MnPt$_{12}$In$_{3}$ [#123] by r2SCAN -> plasma frequency 3.96 eV, rms Fermi velocity 3.27 ×10⁵ m/s, resistivity times mean free path 11.5 ×10⁻¹⁶ Ω m², lowest plasma frequency 3.25 eV, highest plasma frequency 4.27 eV, resistivity times mean free path along best axis 10.1 ×10⁻¹⁶ Ω m²
CaIn$_{2}$SnTe$_{4}$ [#10] by r2SCAN+rVV10 -> plasma frequency 2.77 eV, rms Fermi velocity 4.22 ×10⁵ m/s, resistivity times mean free path 32.1 ×10⁻¹⁶ Ω m², lowest plasma frequency 2.32 eV, highest plasma frequency 3.09 eV, resistivity times mean free path along best axis 27.2 ×10⁻¹⁶ Ω m²
Hf$_{6}$ZnGa$_{2}$ [#189] by r2SCAN -> plasma frequency 4.13 eV, rms Fermi velocity 4.07 ×10⁵ m/s, resistivity times mean free path 12.6 ×10⁻¹⁶ Ω m², lowest plasma frequency 1.71 eV, highest plasma frequency 6.73 eV, resistivity times mean free path along best axis 4.93 ×10⁻¹⁶ Ω m²
Ti$_{4}$CAs$_{2}$ [#55] by r2SCAN -> plasma frequency 1.88 eV, rms Fermi velocity 1.87 ×10⁵ m/s, resistivity times mean free path 29.0 ×10⁻¹⁶ Ω m², lowest plasma frequency 1.62 eV, highest plasma frequency 2.23 eV, resistivity times mean free path along best axis 20.9 ×10⁻¹⁶ Ω m²
Y4AuS2 [Cmcm] by r2SCAN -> plasma frequency 2.34 eV, rms Fermi velocity 3.33 ×10⁵ m/s, resistivity times mean free path 32.5 ×10⁻¹⁶ Ω m², lowest plasma frequency 1.68 eV, highest plasma frequency 3.21 eV, resistivity times mean free path along best axis 19.7 ×10⁻¹⁶ Ω m²
Co$_{6}$ZnAs$_{4}$ [#187] by r2SCAN -> plasma frequency 2.74 eV, rms Fermi velocity 3.05 ×10⁵ m/s, resistivity times mean free path 22.3 ×10⁻¹⁶ Ω m², lowest plasma frequency 2.52 eV, highest plasma frequency 3.13 eV, resistivity times mean free path along best axis 16.3 ×10⁻¹⁶ Ω m²
CrCuGa$_{2}$ [#123] by r2SCAN -> plasma frequency 4.25 eV, rms Fermi velocity 5.37 ×10⁵ m/s, resistivity times mean free path 15.8 ×10⁻¹⁶ Ω m², lowest plasma frequency 4.06 eV, highest plasma frequency 4.34 eV, resistivity times mean free path along best axis 15.2 ×10⁻¹⁶ Ω m²
La$_{3}$IrAu [#2] by r2SCAN -> plasma frequency 2.42 eV, rms Fermi velocity 3.05 ×10⁵ m/s, resistivity times mean free path 27.0 ×10⁻¹⁶ Ω m², lowest plasma frequency 2.07 eV, highest plasma frequency 2.61 eV, resistivity times mean free path along best axis 23.1 ×10⁻¹⁶ Ω m²
La$_{6}$Cu$_{6}$O$_{17}$ [#149] by r2SCAN -> plasma frequency 1.88 eV, rms Fermi velocity 3.64 ×10⁵ m/s, resistivity times mean free path 50.2 ×10⁻¹⁶ Ω m², lowest plasma frequency 0.28 eV, highest plasma frequency 2.30 eV, resistivity times mean free path along best axis 33.7 ×10⁻¹⁶ Ω m²
YAu$_{2}$ZnAl [#119] by r2SCAN -> plasma frequency 6.36 eV, rms Fermi velocity 8.02 ×10⁵ m/s, resistivity times mean free path 10.1 ×10⁻¹⁶ Ω m², lowest plasma frequency 5.32 eV, highest plasma frequency 6.83 eV, resistivity times mean free path along best axis 8.78 ×10⁻¹⁶ Ω m²
Ca3Au4Al7 [C2/m] by r2SCAN -> plasma frequency 4.01 eV, rms Fermi velocity 5.84 ×10⁵ m/s, resistivity times mean free path 19.4 ×10⁻¹⁶ Ω m², lowest plasma frequency 2.95 eV, highest plasma frequency 5.21 eV, resistivity times mean free path along best axis 12.3 ×10⁻¹⁶ Ω m²
BaRhInGe [P4/nmm] by r2SCAN -> plasma frequency 4.58 eV, rms Fermi velocity 9.25 ×10⁵ m/s, resistivity times mean free path 23.9 ×10⁻¹⁶ Ω m², lowest plasma frequency 0.99 eV, highest plasma frequency 5.57 eV, resistivity times mean free path along best axis 16.4 ×10⁻¹⁶ Ω m²
Ti$_{5}$TaIn$_{4}$ [#123] by r2SCAN -> plasma frequency 2.46 eV, rms Fermi velocity 2.63 ×10⁵ m/s, resistivity times mean free path 24.4 ×10⁻¹⁶ Ω m², lowest plasma frequency 1.63 eV, highest plasma frequency 2.78 eV, resistivity times mean free path along best axis 19.7 ×10⁻¹⁶ Ω m²
Ca$_{5}$Pt$_{2}$Au [#140] by r2SCAN -> plasma frequency 2.79 eV, rms Fermi velocity 3.64 ×10⁵ m/s, resistivity times mean free path 25.1 ×10⁻¹⁶ Ω m², lowest plasma frequency 2.61 eV, highest plasma frequency 2.88 eV, resistivity times mean free path along best axis 24.2 ×10⁻¹⁶ Ω m²
La$_{8}$PdAu$_{2}$ [#12] by r2SCAN -> plasma frequency 2.37 eV, rms Fermi velocity 2.84 ×10⁵ m/s, resistivity times mean free path 26.5 ×10⁻¹⁶ Ω m², lowest plasma frequency 2.09 eV, highest plasma frequency 2.50 eV, resistivity times mean free path along best axis 24.5 ×10⁻¹⁶ Ω m²
Ba2Pd4AuBi3 [P-4m2] by r2SCAN+rVV10 -> plasma frequency 3.87 eV, rms Fermi velocity 5.52 ×10⁵ m/s, resistivity times mean free path 19.0 ×10⁻¹⁶ Ω m², lowest plasma frequency 2.60 eV, highest plasma frequency 4.36 eV, resistivity times mean free path along best axis 14.9 ×10⁻¹⁶ Ω m²
Ni8Ge2As [Immm] by r2SCAN -> plasma frequency 3.41 eV, rms Fermi velocity 3.25 ×10⁵ m/s, resistivity times mean free path 15.2 ×10⁻¹⁶ Ω m², lowest plasma frequency 2.75 eV, highest plasma frequency 3.82 eV, resistivity times mean free path along best axis 11.5 ×10⁻¹⁶ Ω m²
La$_{8}$Co$_{2}$Pt$_{3}$ [#12] by r2SCAN -> plasma frequency 2.32 eV, rms Fermi velocity 2.88 ×10⁵ m/s, resistivity times mean free path 28.3 ×10⁻¹⁶ Ω m², lowest plasma frequency 2.14 eV, highest plasma frequency 2.42 eV, resistivity times mean free path along best axis 25.6 ×10⁻¹⁶ Ω m²
Sr$_{2}$ZnGa [#225] by r2SCAN -> plasma frequency 4.81 eV, rms Fermi velocity 5.76 ×10⁵ m/s, resistivity times mean free path 13.9 ×10⁻¹⁶ Ω m²
SrSnGe [#156] by r2SCAN -> plasma frequency 0.94 eV, rms Fermi velocity 4.03 ×10⁵ m/s, resistivity times mean free path 248 ×10⁻¹⁶ Ω m², lowest plasma frequency 0.73 eV, highest plasma frequency 1.03 eV, resistivity times mean free path along best axis 212 ×10⁻¹⁶ Ω m²
Y$_{8}$PTe$_{4}$Se$_{3}$ [#166] by r2SCAN+rVV10 -> plasma frequency 2.91 eV, rms Fermi velocity 4.68 ×10⁵ m/s, resistivity times mean free path 29.7 ×10⁻¹⁶ Ω m², lowest plasma frequency 2.16 eV, highest plasma frequency 3.23 eV, resistivity times mean free path along best axis 25.0 ×10⁻¹⁶ Ω m²
PtInAl [Pnma] by r2SCAN -> plasma frequency 5.36 eV, rms Fermi velocity 7.65 ×10⁵ m/s, resistivity times mean free path 14.4 ×10⁻¹⁶ Ω m², lowest plasma frequency 4.71 eV, highest plasma frequency 6.05 eV, resistivity times mean free path along best axis 12.0 ×10⁻¹⁶ Ω m²
PdCuAg [Cmcm] by r2SCAN -> plasma frequency 6.27 eV, rms Fermi velocity 8.83 ×10⁵ m/s, resistivity times mean free path 11.3 ×10⁻¹⁶ Ω m², lowest plasma frequency 5.88 eV, highest plasma frequency 6.88 eV, resistivity times mean free path along best axis 8.48 ×10⁻¹⁶ Ω m²
Ag$_{4}$Au$_{4}$Ge [#139] by r2SCAN -> plasma frequency 5.86 eV, rms Fermi velocity 9.09 ×10⁵ m/s, resistivity times mean free path 13.6 ×10⁻¹⁶ Ω m², lowest plasma frequency 5.80 eV, highest plasma frequency 5.99 eV, resistivity times mean free path along best axis 11.8 ×10⁻¹⁶ Ω m²
Mn$_{2}$Pd$_{7}$Au$_{2}$ [#44] by r2SCAN -> plasma frequency 3.58 eV, rms Fermi velocity 4.90 ×10⁵ m/s, resistivity times mean free path 20.2 ×10⁻¹⁶ Ω m², lowest plasma frequency 3.35 eV, highest plasma frequency 3.84 eV, resistivity times mean free path along best axis 17.4 ×10⁻¹⁶ Ω m²
TiNi$_{7}$ [#225] by r2SCAN -> plasma frequency 3.43 eV, rms Fermi velocity 2.16 ×10⁵ m/s, resistivity times mean free path 10.9 ×10⁻¹⁶ Ω m², spin polarisation of current 2 %
CuAg$_{2}$Zn$_{6}$ [#15] by r2SCAN -> plasma frequency 6.24 eV, rms Fermi velocity 10.3 ×10⁵ m/s, resistivity times mean free path 13.7 ×10⁻¹⁶ Ω m², lowest plasma frequency 5.74 eV, highest plasma frequency 6.85 eV, resistivity times mean free path along best axis 12.1 ×10⁻¹⁶ Ω m²
HoFeSi [#129] by r2SCAN -> plasma frequency 2.77 eV, rms Fermi velocity 4.06 ×10⁵ m/s, resistivity times mean free path 27.4 ×10⁻¹⁶ Ω m², lowest plasma frequency 1.77 eV, highest plasma frequency 3.15 eV, resistivity times mean free path along best axis 21.5 ×10⁻¹⁶ Ω m²
Sr$_{3}$Ag$_{2}$Al$_{4}$ [#12] by r2SCAN -> plasma frequency 3.18 eV, rms Fermi velocity 4.57 ×10⁵ m/s, resistivity times mean free path 24.0 ×10⁻¹⁶ Ω m², lowest plasma frequency 2.24 eV, highest plasma frequency 4.07 eV, resistivity times mean free path along best axis 15.1 ×10⁻¹⁶ Ω m²
Dy$_{3}$Zn$_{11}$ [#71] by r2SCAN -> plasma frequency 4.18 eV, rms Fermi velocity 5.37 ×10⁵ m/s, resistivity times mean free path 16.3 ×10⁻¹⁶ Ω m², lowest plasma frequency 3.49 eV, highest plasma frequency 5.17 eV, resistivity times mean free path along best axis 11.4 ×10⁻¹⁶ Ω m²
Cu$_{2}$MgAsSe$_{4}$ [#121] by r2SCAN -> plasma frequency 1.77 eV, rms Fermi velocity 2.62 ×10⁵ m/s, resistivity times mean free path 42.8 ×10⁻¹⁶ Ω m², lowest plasma frequency 1.55 eV, highest plasma frequency 1.87 eV, resistivity times mean free path along best axis 37.1 ×10⁻¹⁶ Ω m²
BaMg$_{2}$Ir$_{2}$ [#139] by r2SCAN -> plasma frequency 1.54 eV, rms Fermi velocity 3.83 ×10⁵ m/s, resistivity times mean free path 91.5 ×10⁻¹⁶ Ω m², lowest plasma frequency 1.04 eV, highest plasma frequency 2.24 eV, resistivity times mean free path along best axis 44.9 ×10⁻¹⁶ Ω m²